1. W4Nb (No. 87), slab: large: RPBE (remark: +2.95 eV on another face) difference in energy of adsorption (C minus O) at the GGA-RPBE level 2.38 eV